Simulation summary

Q: What does r2SCAN give for cubic Ge3P4 (No. 215)?
A: The D_calc is 3.97 g cm⁻³, the E_compound − E_competing phases is 46 meV per atom and the cohesive energy Ec is 3.57 eV per atom.

Q: What does r²SCAN+rVV10 give for the (31-40) surface of trigonal CsSn6Te8 (No. 147)?
A: The surface energy γ is 0.34 J/m².

Q: What does AMSET (on r²SCAN's bands) give for Bi3SbTe6 (P21/m)?
A: The electron mobility (μe) in the PD is 31.4 cm²/(V s) and the photodiode hole mobility μh is 19.1 cm²/(V s).

Task: estimate the HSE06+D3 result for InSbTe4 (P-1).
Answer: E_form -0.10 eV per atom

Q: What does r²SCAN+rVV10 give for mayenite electride (Ca6Al7O16)?
A: The D_calc is 2.66 g cm⁻³, the E_compound − E_competing phases is 26 meV per atom, the cohesive energy Ec is 6.24 eV per atom and the total density of states (TDOS) at EF is 0.07 per eV per atom.

Q: What does r2SCAN give for the (001) surface of tetragonal Y5AuTe4 (No. 87)?
A: The electron work function is 3.18 eV.

Q: What does r²SCAN+U give for FeAl2O4 (I41/amd)?
A: The E_form is -2.86 eV per atom.
In the lab, FeAl2O4 (hercynite, Fd-3m) shows a formation enthalpy of -1966.5 kJ/mol (298 K).

Task: estimate the r2SCAN result for the (001) surface of triclinic Gd2Si2O7 (gadolinium pyrosilicate) (No. 2).
Answer: surface energy γ 0.90 J/m²

Q: What does phonons at Γ and the response to a field (r²SCAN) give for LaBO3 (Pnma)?
A: The low-frequency dielectric constant used as input to AMSET is 14.1 and the effective polar phonon energy is 52 meV.

Task: estimate the Boltzmann equation in r²SCAN result for LuInO3 (P63cm).
Answer: wave-like tunneling fraction of the lattice thermal conductivity at room temperature from the Boltzmann transport equation with r2SCAN 5.00 %, κL,max/κL,min at room temperature (r2SCAN, BTE) 1.22, κ_lat along the lowest-conductivity axis (T = 300 K, r²SCAN) 8.76 W/(m K), mean phonon Γ/ω at room temperature (r2SCAN BTE) 2.05 % and isotropic average of the lattice thermal conductivity tensor at room temperature (Boltzmann transport, r2SCAN meta-GGA) 9.41 W/(m K)

Q: What does r2SCAN give for La4Pt3Zn (Pmm2)?
A: The average volume per atom is 25.9 Å^3/atom.

Q: What does HSE06+D3 give for ilmenite-type TiSnO3?
A: The E_form is -2.41 eV per atom.